Compound & Space group & Method & Valence-band separation E$_{v1}$ − E$_{v2}$ [eV] \\
\hline
SnThLi$_{2}$Br$_{8}$ & P$\bar{1}$ & r2SCAN+rVV10 & 0.84 \\